MgCdZnSe₃ (P3m1, no. 156), neutral Mg vacancy, 54-atom supercell by optPBE-vdW (remark: doubtful: the moment doesn't fit the electron count, so bands are partly filled on this k-mesh) → net spin moment of the cell 1.487 μB, largest spin moment on one atom 0.257 μB
Ag2CuSbTe4 (I-42m), Zn substituting for Cu, 1 in 5 by OFR2 → density of states within about 0.4 eV of the Fermi level 0.448 states/eV per atom
Ca₆Sn₂NF (I4/mmm, no. 139), substitutional Sb impurity at the Sn site, substitution level 1/6 by r2SCAN → substitution energy -0.22 eV
HfGe₃Si₂N₈ (C2/m, no. 12) by r2SCAN → computed widest gap near the Fermi level 1.536 eV, computed gap between filled and empty levels 1.536 eV
SbSeCl, substitutional N impurity at the Se site in a sheet, substitution level 1/10 by HISS (remark: doubtful) → electron affinity 6.48 eV
LaRhGa(100) slab (P4/nmm, no. 129), film 8.6 angstroms in thickness by PET-MAD-S 1.6 (machine-learned potential) → surface energy 1.05 J/m²
Sr₄P₂ClBr (P2/m, no. 10) by r2SCAN+D3(BJ) → computed widest gap near the Fermi level 1.745 eV, computed gap between filled and empty levels 1.745 eV
Ca₆S₅ (C2/m, no. 12) by HSE06 → formation energy -2.08 eV per atom
InCuGa₂O₄ (P6̄m2, no. 187) by PBEsol (remark: without LO-TO splitting) → highest zone-center phonon frequency 714 cm⁻¹
TiRu₅Si₄ (P4/mmm, no. 123), substitutional Bi impurity at the Si site (site 2 of 2), substitution level 1/16 by PBEsol → substitution energy 4.29 eV
Mg₂AuZn₃ (R3̄m, no. 166) by SevenNet-0 (machine-learned potential) → bulk modulus 77 GPa
Fe₅Ga(100) slab (C2/m, no. 12), film 10.4 angstroms in thickness by PBEsol → surface energy 2.81 J/m²